Q: What does r²SCAN molecular dynamics give for the recoil ejection of F from the surface of clean W(110) surface after addition of 4.7 F/nm² (one trajectory with 5.452 eV imparted along the outward normal to F lying 0.12 Å below the uppermost atom and held to the surface by 3 F-W bonds, 0.85 nm² surface cell at 0 K)?
A: The F$_{restoring}$ on F at t = 7.45 fs is 2.60 eV/Å, the F$_{restoring}$ on F at t = 16 fs is 2.40 eV/Å, the F$_{restoring}$ on F at t = 24.5 fs is 1.83 eV/Å, the F$_{restoring}$ on F at t = 36.88 fs is 0.93 eV/Å, the F$_{restoring}$ on F at t = 51.63 fs is 0.38 eV/Å and the F$_{restoring}$ on F at t = 64.92 fs is 0.35 eV/Å.

Q: What does HSE06 on r²SCAN geometries give for an O atom (bonded to 2 In and 2 Zn at 1.93 to 2.30 Å) (the lower in coupling of 2 such) in amorphous In-Zn oxide (In:Zn = 1:2) (defect-free, quenched sample 4) (remark: such values missed their lab check; a learned potential made the glass)?
A: The ¹⁷O quadrupolar coupling constant C_Q is 2.18 MHz.

Task: estimate the rev-vdW-DF2 result for SiH$_3$Cl adsorbate on CoSi$_2$(111) (Si termination) precovered with diisopropyl-diazabutadiene at 0.7 nm⁻² (1.49 nm² cell, iPr-dad: 1,4-diisopropyl-1,4-diazabutadiene).
Answer: net charge of the adsorbed species by Bader analysis -0.05 e, change in surface work function after adsorption 0.03 eV and highest adsorbate normal-mode frequency (harmonic approximation) 2190 1/cm

Q: What does TASK give for a near-interface V_Ge at pseudomorphic Ge on the (001) face of Si (depth 8.0 Å in Ge (interface 1), site coordinated by 4 Ge) (remark: one site in one model; shallow levels aren't counted)?
A: The stable defect charge at E$_F$ − E$_V$ = 0, with E$_V$ that of Ge is -1 e and the defect charge state with the Fermi level at the Ge conduction band edge is -2 e.